DFT results

At the DFT (PBEsol) level, orthorhombic ordered InTe0.5S0.5 (Ima2, No. 46) (-1.2% biaxial strain in the (001) plane) shows a distance from tellurium to the furthest atom in its first coordination sphere of 2.817 Å and a strain along the (001) plane normal of 0.991 %.